r²SCAN+rVV10 predicts that initially bare monoclinic HfO2(-111), after adsorbing 6.9 HBr per nm² (1.31 nm² cell) (remark: a rebuilt layer, which a real surface needn't reach; from a provisional projection) has a mean H-O ICOHP (added H bonded to 1 O) of -8.66 eV and a mean H-O bond order ICOBI (added H bonded to 1 O) of 0.69.
r²SCAN+rVV10 gives (111)-oriented bixbyite-phase In2O3 with HCl adsorbed on its previously bare surface at an areal density of 5.1 nm⁻² (1.78 nm² cell) (remark: a rebuilt layer, which a real surface needn't reach; from a provisional projection) a mean H-O ICOHP (added H bonded to 1 O) of -9.01 eV and a mean H-O bond order ICOBI (added H bonded to 1 O) of 0.76.
r²SCAN+rVV10 gives initially bare wurtzite ZnO(10-10), after adsorbing 6.0 HCl per nm² (1.34 nm² cell) (remark: from a provisional projection) a mean H-O ICOHP (added H bonded to 1 O) of -9.28 eV and a mean H-O bond order ICOBI (added H bonded to 1 O) of 0.77.
r²SCAN+rVV10 predicts that hydroxylated rutile SnO2(110), with 4.7 terminal OH and 4.7 bridging OH per nm², after adsorbing 4.7 HCl per nm² (1.29 nm² cell) (remark: from a provisional projection; sensitive to the slab's thickness) has a mean H-O ICOHP (added H bonded to 1 O) of -8.87 eV and a mean H-O bond order ICOBI (added H bonded to 1 O) of 0.75.
r²SCAN+rVV10 predicts that the restructured bare (010) surface of β-Ga2O3 following adsorption of 2.9 molecules of HBr per square nanometer (1.37 nm² cell) (remark: from a provisional projection) has a mean H-O ICOHP (added H bonded to 1 O) of -9.17 eV and a mean H-O bond order ICOBI (added H bonded to 1 O) of 0.79.
r²SCAN+rVV10 gives HBr/anatase-TiO2(101) (coverage 5.2 nm⁻², clean starting surface) (1.16 nm² cell) (remark: from a provisional projection) a mean H-O ICOHP (added H bonded to 1 O) of -9.17 eV and a mean H-O bond order ICOBI (added H bonded to 1 O) of 0.75.
r²SCAN+rVV10 predicts that initially bare α-quartz SiO2(0001), closed by siloxane bridges, after adsorbing 1.4 HCl per nm² (1.44 nm² cell) (remark: a rebuilt layer, which a real surface needn't reach; from a provisional projection) has a mean H-O ICOHP (added H bonded to 1 O) of -9.62 eV and a mean H-O bond order ICOBI (added H bonded to 1 O) of 0.72.
r²SCAN+rVV10 predicts that pristine MgO(100) after adsorption of 2.8 HBr/nm² (1.41 nm² cell) (remark: a rebuilt layer, which a real surface needn't reach; from a provisional projection) has a mean H-O ICOHP (added H bonded to 1 O) of -9.24 eV and a mean H-O bond order ICOBI (added H bonded to 1 O) of 0.73.
r²SCAN+rVV10 predicts that initially bare bixbyite Y2O3(111), after adsorbing 6.2 HF per nm² (1.94 nm² cell) (remark: a rebuilt layer, which a real surface needn't reach; from a provisional projection) has a mean H-O ICOHP (added H bonded to 1 O) of -9.31 eV and a mean H-O bond order ICOBI (added H bonded to 1 O) of 0.80.